compound, case, functional, remark, mean bond distance between the tellurium atom and its first neighbours [Å], off-site displacement of the tellurium atom [Å], average bond length of the replaced host atom before doping [Å]
P-4m2 Si3Ge with 1.9×10²⁰ Te atoms/cm³ occupying 1.56% of the Ge positions, "ordered alloy, neutral dopants in a periodic supercell, undoped r2SCAN lattice parameters, -42m site symmetry", r2SCAN, not checked against measurements, 2.669, 0.00, 2.396
GaP (F-43m) with Te on 1.56% of the P sites (3.9×10²⁰ cm⁻³), "periodic array of neutral dopants, at the undoped r2SCAN lattice, site symmetry -43m", r2SCAN, not checked against measurements, 2.640, 0.00, 2.361